Calculated properties

| crystal | symmetry | system | method | closest C-Hf contact [angstrom] | closest C-N contact [angstrom] | off-center displacement of C from the vacancy at the nearest ideal N site [angstrom] |
|---|---|---|---|---|---|---|
| cubic HfN | Fm-3m | interstitial C atom (C<sub>i</sub>), most stable site, C takes a site of N and pushes that atom out, C next to 6 Hf and 1 N, host N displaced off the lattice sites | DFT-r2SCAN | 2.13 | 2.20 | 0.24 |